Computed values

reaction Mo((CH3)3CN)2(N(CH3)2)2(g) → Mo(s) + 2 CH3C(CH2)CH3(g) + 4 HCN(g) + 5 H2(g) by optB88-vdW//rev-vdW-DF2 (remark: this method missed its lab check, putting depositions too far uphill) → electronic energy of reaction 8.80 eV, Gibbs reaction energy at 200 °C, all gases at 1 bar each 0.48 eV, Gibbs reaction energy at 300 °C, all gases at 1 bar each -0.95 eV, Gibbs reaction energy at 400 °C, all gases at 1 bar each -2.39 eV
reaction TaCp(CO)4(g) + Si2Cl6(g) + 11/2 H2(g) → TaSi2(s) + 5/2 C2H4(g) + 4 CO(g) + 6 HCl(g) by RPBE//rev-vdW-DF2 (remark: this method missed its lab check, putting depositions too far uphill) → electronic energy of reaction 5.59 eV, Gibbs reaction energy at 200 °C, all gases at 1 bar each 1.78 eV, Gibbs reaction energy at 300 °C, all gases at 1 bar each 0.96 eV, Gibbs reaction energy at 400 °C, all gases at 1 bar each 0.17 eV
reaction 2 Ni(PF3)4(g) + SiHCl3(g) + H2(g) → Ni2Si(s) + 8 PF3(g) + 3 HCl(g) by rev-vdW-DF2 (remark: this method missed its lab check, putting depositions too far uphill) → electronic energy of reaction 4.41 eV, Gibbs reaction energy at 200 °C, all gases at 1 bar each -1.29 eV, Gibbs reaction energy at 300 °C, all gases at 1 bar each -2.36 eV, Gibbs reaction energy at 400 °C, all gases at 1 bar each -3.41 eV
TiBr4(g) + 3/2 Si2H6(g) → TiSi(s) + 2 SiBr2(g) + 9/2 H2(g) by optB88-vdW//rev-vdW-DF2 (remark: this method missed its lab check, putting depositions too far uphill) → electronic energy of reaction 2.83 eV, Gibbs reaction energy at 200 °C, all gases at 1 bar each 0.35 eV, Gibbs reaction energy at 300 °C, all gases at 1 bar each -0.11 eV, Gibbs reaction energy at 400 °C, all gases at 1 bar each -0.58 eV
the reaction Rh(C2H4)2Cp(g) + 5/2 CH3OH(g) → Rh(s) + 2 C2H4(g) + 5/2 HCHO(g) + 5/2 C2H2(g) + 5/2 H2(g) by RPBE//rev-vdW-DF2 (remark: this method missed its lab check, putting depositions too far uphill) → electronic energy of reaction 7.54 eV, Gibbs reaction energy at 200 °C, all gases at 1 bar each 2.35 eV, Gibbs reaction energy at 300 °C, all gases at 1 bar each 1.47 eV, Gibbs reaction energy at 400 °C, all gases at 1 bar each 0.59 eV
reaction Ni(dmap)2(g) + 2 SiH3N(CH3)2(g) → NiSi2(s) + CH3N(CH3)CH2C(CH3)O(g) + CH3CHCH2(g) + 3 CH3NCH2(g) + 4 H2(g) + H2O(g), dmap: 1-dimethylamino-2-propoxide by RPBE//rev-vdW-DF2 (remark: this method missed its lab check, putting depositions too far uphill) → electronic energy of reaction 1.57 eV, Gibbs reaction energy at 200 °C, all gases at 1 bar each -4.32 eV, Gibbs reaction energy at 300 °C, all gases at 1 bar each -5.39 eV, Gibbs reaction energy at 400 °C, all gases at 1 bar each -6.46 eV
reaction Ru(C6H6)(chd)(g) + 12 O2(g) → Ru(s) + 12 CO2(g) + 7 H2(g), chd: 1,3-cyclohexadiene by rev-vdW-DF2 (remark: this method missed its lab check, putting depositions too far uphill) → electronic energy of reaction -48.17 eV, Gibbs reaction energy at 200 °C, all gases at 1 bar each -52.30 eV, Gibbs reaction energy at 300 °C, all gases at 1 bar each -52.98 eV, Gibbs reaction energy at 400 °C, all gases at 1 bar each -53.67 eV
reaction Ti(N(CH3)2)3Cp(g) + 2 SiHCl3(g) + 3 H2(g) → TiSi2(s) + 3 CH3NCH2(g) + 5/2 C2H4(g) + 6 HCl(g) by RPBE//rev-vdW-DF2 (remark: this method missed its lab check, putting depositions too far uphill) → electronic energy of reaction 6.91 eV, Gibbs reaction energy at 200 °C, all gases at 1 bar each 2.47 eV, Gibbs reaction energy at 300 °C, all gases at 1 bar each 1.59 eV, Gibbs reaction energy at 400 °C, all gases at 1 bar each 0.72 eV